First-principles data

At the r²SCAN + T-matrix and Boltzmann transport level, a substitutional I impurity at the C site in 3C-SiC (space group F$\bar{4}$3m, cubic) (charge state +3, free-carrier scattering neglected) (remark: this method missed its lab check on dopants that give free carriers; the defect's scattering is probably a little low; may not be converged in the phonon mesh) shows a κ$_{lat}$(300 K) at a defect concentration of 1×10¹⁷ cm⁻³ of 499 W m-1 K-1, a κ$_{lat}$(300 K) at a defect concentration of 1×10¹⁸ cm⁻³ of 467 W m-1 K-1, a lattice thermal conductivity at 300 K for a defect concentration of 1 × 10¹⁹ cm⁻³ of 361 W m-1 K-1 and a lattice contribution to the thermal conductivity at 300 K with 1 × 10²⁰ defects per cm³ of 172 W m-1 K-1.